Mn9InGa2 in P-62m; PBE (remark: doubtful: it includes the strain energy of another functional's geometry); mixing enthalpy with respect to P-6m2 Mn3Ga and P-6m2 Mn3In: 31.31 meV per atom